DFT results

DFT-r2SCAN predicts that Ge migration by the vacancy mechanism in cubic Y2O3 (space group Ia-3) (path: the lowest for long-range travel, on Y's site, paired with a vacancy of Y, charge -2) (remark: a rival form or path lies close; not checked against measurements) has a lowest eigenvalue of the saddle-point elastic dipole tensor relative to the orientation-averaged ground state (positive for lattice expansion) of -9.9 eV, an intermediate principal value of the saddle-point elastic dipole tensor relative to the orientation-averaged ground state (positive = expansive) of -1.1 eV and a largest principal value of the saddle-point elastic dipole tensor relative to the orientationally averaged ground-state dipole tensor (positive for lattice expansion) of 5.4 eV.
DFT-HSE06 gives Ca migration by the interstitial mechanism in HfO2 (space group Pca21) (path: the lowest for long-range travel along one line, charge +2) (remark: depends on the cell's size; a rival form or path lies close; not checked against measurements) a lowest eigenvalue of the saddle-point elastic dipole tensor relative to the orientation-averaged ground state (positive for lattice expansion) of -10.3 eV, an intermediate principal value of the saddle-point elastic dipole tensor relative to the orientation-averaged ground state (positive = expansive) of 5.1 eV and a largest principal value of the saddle-point elastic dipole tensor relative to the orientationally averaged ground-state dipole tensor (positive for lattice expansion) of 29.4 eV.
DFT-HSE06 predicts that migration of the Ar interstitial in wurtzite gallium nitride (path: the lowest for long-range travel within one plane, charge 0) (remark: not checked against measurements) has a lowest eigenvalue of the saddle-point elastic dipole tensor relative to the orientation-averaged ground state (positive for lattice expansion) of -12.9 eV, an intermediate principal value of the saddle-point elastic dipole tensor relative to the orientation-averaged ground state (positive = expansive) of 7.9 eV and a largest principal value of the saddle-point elastic dipole tensor relative to the orientationally averaged ground-state dipole tensor (positive for lattice expansion) of 9.5 eV.
DFT-r2SCAN predicts that migration of the Cu interstitial in theta-alumina (path: the lowest for long-range travel along one line, charge +1) (remark: not checked against measurements) has a lowest eigenvalue of the saddle-point elastic dipole tensor relative to the orientation-averaged ground state (positive for lattice expansion) of -1.0 eV, an intermediate principal value of the saddle-point elastic dipole tensor relative to the orientation-averaged ground state (positive = expansive) of -0.9 eV and a largest principal value of the saddle-point elastic dipole tensor relative to the orientationally averaged ground-state dipole tensor (positive for lattice expansion) of 0.2 eV.
DFT-r2SCAN predicts that migration of the Sn interstitial in c-silicon (path: the lowest for long-range travel, charge +2) (remark: this method missed its lab check) has a lowest eigenvalue of the saddle-point elastic dipole tensor relative to the orientation-averaged ground state (positive for lattice expansion) of -4.6 eV, an intermediate principal value of the saddle-point elastic dipole tensor relative to the orientation-averaged ground state (positive = expansive) of -4.6 eV and a largest principal value of the saddle-point elastic dipole tensor relative to the orientationally averaged ground-state dipole tensor (positive for lattice expansion) of 6.2 eV.
DFT-PBEsol gives migration of the N interstitial in face-centered cubic rhodium (path: the lowest for long-range travel) (remark: this method missed its lab check) a lowest eigenvalue of the saddle-point elastic dipole tensor relative to the orientation-averaged ground state (positive for lattice expansion) of -4.6 eV, an intermediate principal value of the saddle-point elastic dipole tensor relative to the orientation-averaged ground state (positive = expansive) of 9.5 eV and a largest principal value of the saddle-point elastic dipole tensor relative to the orientationally averaged ground-state dipole tensor (positive for lattice expansion) of 9.5 eV.
DFT-r2SCAN gives Ga migration by the vacancy mechanism in Mo (space group Im-3m) (path: the lowest for long-range travel, on Mo's site, paired with a vacancy of Mo) (remark: the same calculation in PBEsol missed its lab check) a lowest eigenvalue of the saddle-point elastic dipole tensor relative to the orientation-averaged ground state (positive for lattice expansion) of -4.3 eV, an intermediate principal value of the saddle-point elastic dipole tensor relative to the orientation-averaged ground state (positive = expansive) of 0.8 eV and a largest principal value of the saddle-point elastic dipole tensor relative to the orientationally averaged ground-state dipole tensor (positive for lattice expansion) of 3.0 eV.
DFT-r2SCAN predicts that Ru migration by the interstitial mechanism in 3C-SiC (space group F-43m) (path: the lowest for long-range travel, charge +2) (remark: a rival form or path lies close; not checked against measurements) has a lowest eigenvalue of the saddle-point elastic dipole tensor relative to the orientation-averaged ground state (positive for lattice expansion) of -3.7 eV, an intermediate principal value of the saddle-point elastic dipole tensor relative to the orientation-averaged ground state (positive = expansive) of 3.7 eV and a largest principal value of the saddle-point elastic dipole tensor relative to the orientationally averaged ground-state dipole tensor (positive for lattice expansion) of 12.2 eV.